First-principles data

* cyclo[CH(SiI₂)CHCHCHCH]* → cyclo[CH(SiI)CHCHCHCH]* + I* on Si/Ti-terminated Ti₅Si₃(0001): rev-vdW-DF2 (remark: the surface itself rearranges; the program warned about an electronic state) I-Si distance in the transition state (breaking bond) 4.05 Å, magnitude of the transition state's imaginary frequency (rigid slab) 26 cm-1, net Bader charge on the adsorbate in the transition state -1.50 e, zero-point correction to the forward barrier 0.00 eV
* step in which adsorbed cyclo[CH(SiI)CHCHCHCH] gives up I to the Si-terminated ZrSi₂(021) surface (axes c < a < b), leaving cyclo[CH(Si)CHCHCHCH]*: rev-vdW-DF2 I-Si distance in the transition state (breaking bond) 2.93 Å, magnitude of the transition state's imaginary frequency (rigid slab) 30 cm-1, net Bader charge on the adsorbate in the transition state -0.44 e, zero-point correction to the forward barrier -0.01 eV